r²SCAN predicts that Mn2ZnC [P63/mmc] has a lattice constant a of 2.863 Å, a unit cell dimension c of 12.73 Å, a mass density of 6.880 g/cm^3, an average nearest-neighbor distance of 2.148 Å and a minimum interatomic distance of 1.971 Å.
MS-B86bl gives a (100)-oriented surface of strontium tin sulfide (SrSnS2) [Pmn21] (10.4 Å film) an IP of 3.63 eV.
PET-MAD-S 1.6 (machine-learned potential) gives tantalum niobium selenide (Ta3Nb2Se4) [Cm] a Voigt–Reuss–Hill shear modulus of 66.49 GPa, a polycrystalline Young's modulus (Hill) of 168.5 GPa, a highest phonon frequency at q = 0 for the cell used in the calculation of 256.4 cm^-1, a Nb5Se4–Ta5Se4 mixing energy (I4/m endmembers as reference) of 11.11 meV atom⁻¹, a ν_H of 0.267 and a polycrystalline longitudinal elastic wave velocity v_l of 4.484 km s⁻¹.
PBEsol predicts that a (010)-oriented surface of beryllium zinc telluride (BeZnTe2) [Pna21] (4.1 Å film) has an EA of 3.14 eV.
r²SCAN-L predicts that rhodium platinum oxide (RhPtO2) [R-3m] has a near-Fermi-level density of states (DOS, window half-width ≈ 0.4 eV) of 0.150 states/eV per atom.
HSE06 gives platinum palladium telluride (PtPdTe4) [C2/m] a near-Fermi-level density of states (DOS, window half-width ≈ 0.4 eV) of 0.348 states/eV per atom.
In the lab, SrPt2As2 (incommensurate orthorhombic variant of CaBe2Ge2 type) shows a band gap of 0 eV (a metal, no gap). mBEEF gives strontium platinum arsenide (SrPt2As2) [P21/c] a calculated bandgap of 0.00 eV.
PBEsol predicts that a (100) film of BaRhPdSb2 (about 9 Å thick (on the ordered crystal's own axes), with Co for the outermost Rh) has an average nearest-neighbor distance of 2.701 Å, a thickness between the outermost atoms of 7.271 Å and a d_NN between a substituted site and the rest of the film of 2.473 Å.
r²SCAN+D4 gives a two-dimensional structure of LaTe2S [Cmcm] (2 layers) a near-Fermi-level density of states (DOS, window half-width ≈ 0.2 eV) of 0.159 states/eV per atom.
PBEsol gives the point defect Ag_Ir in Ti-Ir-Al compound Ti2IrAl3 [P63/mmc] (1 in 6) an energy of substitution of 1.87 eV.
LDA gives RhTeBr [C2/m] (remark: doubtful) an average electron effective mass of 0.40 m_0.
r²SCAN predicts that Sc3Co2Al4 [P-6] has a near-Fermi-level density of states (DOS, window half-width ≈ 0.4 eV) of 0.480 states/eV per atom, a spin polarization around the Fermi energy of -5.47 % and a largest local magnetic moment (spin contribution) of 0.718 Bohr magnetons.
HSE06 predicts that Lu2SnGeO7 [Imma] has a median optical transition energy E_med of 11.20 eV.
rVV10 gives Se substituting for Te in NbTeBr3 [P2/c] (1 in 8) an energy of substitution of -0.36 eV.
r²SCAN+SOC gives the neutral point defect Va_Ti in titanium tantalum boride (Ti2TaB6) [P-31m] (54-atom cell) a near-Fermi-level density of states (DOS, window half-width ≈ 0.4 eV) of 0.175 states/eV per atom.
HSE06 gives a neutral Ta-on-Nb antisite (next to 3 Nb and 5 Ta) in Ta3Nb8 [C2/m] (33-atom cell, Ta-rich) (remark: doubtful: it includes the strain energy of another functional's geometry) a formation enthalpy of -0.01 eV.
rVV10 predicts that the neutral point defect O_i in RbVOBr4 [C2] (28-atom cell, from the pure elements) has a formation enthalpy of -0.51 eV.
r²SCAN predicts that the point defect Ge_Si in niobium nickel silicide (NbNiSi) [P4/nmm] (1 in 8) has a lattice constant a of 3.561 Å, a unit cell dimension c of 6.425 Å, an average distance from the dopant site to its 4 nearest neighbors of 2.360 Å and a ΔV/V (per-atom volumes) of 0.720 %.
MS-B86bl gives rock-salt InAs [Fm-3m] a near-Fermi-level density of states (DOS, window half-width ≈ 0.4 eV) of 0.493 states/eV per atom.
r²SCAN gives the (110) surface of CoPtNi2 [P4mm] (7.4 Å film) a near-Fermi-level density of states (DOS, window half-width ≈ 0.2 eV) of 1.094 states/eV per atom, a spin polarization around the Fermi energy of -63.54 % and a largest local magnetic moment (spin contribution) of 2.163 Bohr magnetons.
r²SCAN gives a (001)-oriented surface of magnesium zirconium nitride (MgZr2N3) [Pnma] (14.3 Å film) a near-Fermi-level density of states (DOS, window half-width ≈ 0.2 eV) of 0.215 states/eV per atom.
HSEsol predicts that a film, in (001) orientation, of Sc-Ag-Sn compound Sc6Ag5Sn (about 7 Å thick ({110} on the underlying cubic axes), with Cu for the outermost Ag) has an electron work function of 3.55 eV.
HSE06 gives MnSnF6 [P-1] a calculated widest gap in the density of states around E_F of 4.113 eV, a calculated energy of the lowest unoccupied state relative to the highest occupied state of 4.113 eV and a largest local magnetic moment (spin contribution) of 4.481 Bohr magnetons.
r²SCAN predicts that the neutral point defect Zr_Pt (5-fold site) in zirconium platinum silicide (ZrPt2Si2) [P4/nmm] (40-atom cell) has a near-Fermi-level density of states (DOS, window half-width ≈ 0.4 eV) of 0.413 states/eV per atom.
TPSSh predicts that Sr2CuSi2O7 [P-421m] has a calculated widest gap in the density of states around E_F of 2.127 eV, a calculated energy of the lowest unoccupied state relative to the highest occupied state of 2.127 eV and a largest local magnetic moment (spin contribution) of 0.721 Bohr magnetons.
r²SCAN predicts that a film, in (101) orientation, of Sc-Ru-Pt compound Sc3Ru2Pt (about 12 Å thick ({310} on the underlying cubic axes), with Fe for the outermost Ru) has a net magnetization of 0.21 μB/atom.
rMS-RPBEl gives ordered Sn0.5Si3.5C [Cm] a near-Fermi-level density of states (DOS, window half-width ≈ 0.4 eV) of 0.045 states/eV per atom.
PBEsol predicts that SrAg2GaGe [I4mm] has a lattice constant a of 4.478 Å, a unit cell dimension c of 10.44 Å, a mass density of 7.067 g/cm^3, an average nearest-neighbor distance of 2.719 Å and a minimum interatomic distance of 2.478 Å.
PBEsol predicts that a (110)-oriented surface of Mg-Y-Sc-Al compound MgYScAl [F-43m] (10.0 Å film) has a surface energy σ of 1.29 J/m^2.
PBEsol predicts that the neutral point defect Va_O (site 4 of 5) in yttrium silver tungsten oxide (YAgW2O8) [C2/m] (24-atom cell) has a calculated widest gap in the density of states around E_F of 1.492 eV and a calculated energy of the lowest unoccupied state relative to the highest occupied state of 0.213 eV.
SG4 predicts that a (10-10)-oriented surface of Sc-Rh-Cu-Zn compound Sc4Rh2CuZn [R-3m] (3.9 Å film) (remark: doubtful: it includes the strain energy of another functional's geometry) has a surface energy σ of 1.63 J/m^2.
BEEF-vdW gives the (010) surface of Ga5P3As2 [Cm] (7.8 Å film) an EA of 4.21 eV.